Computed values

Calculations on orthorhombic ordered Ta1.5Nb1.5Pt (space group Pmm2) with DFT (PBEsol) yield a ΔE_f of -0.4 eV per atom.
With r2SCAN meta-GGA, we obtain for rhombohedral ordered ScAs0.5Sb0.5 (space group R-3m) (+1.5% biaxial strain in the (10-10) plane) an atomic volume of 23 Å^3/atom.
With DFT-LDA, we obtain for tetragonal MnCuCo4Sn2 (space group P4/mmm) (+0.75% biaxial strain in the (001) plane) a net spin moment of 0.6 Bohr magnetons per atom.
With MACE-MPA-0 (machine-learned potential), we obtain for orthorhombic LuGeSi (space group Cmcm) a Hill shear modulus of 54.83 GPa, a Young's modulus (Voigt–Reuss–Hill average) of 136.5 GPa, a Hill-averaged Poisson ratio of 0.245, a polycrystalline longitudinal sound velocity of 4.543 km/s, an aggregate shear-wave velocity V_S of 2.641 km/s and an elastic Debye temperature θ_D of 324.6 K.
With PBE0, we obtain for tetragonal ordered CsSrP0.5As0.5 (space group P4mm) (-1.5% biaxial strain in the (001) plane) a calculated smallest valence-to-conduction band gap at the same k-point of 2.609 eV.
Calculations on orthorhombic Fe5Co6In (space group Immm) (+1.6% biaxial strain in the (001) plane) with HISS yield a calculated energy gap of 0.0 eV.
Calculations on Fr2AsOF5 (space group I4mm) (at 1.5 GPa) with DFT (PBEsol) yield a calculated smallest valence-to-conduction band gap at the same k-point of 3.139 eV.
Calculations on CsTaCl3 (space group P63/mmc) with mBEEF (remark: doubtful: it includes the strain energy of another functional's geometry) yield a ΔE_f of -1.4 eV per atom.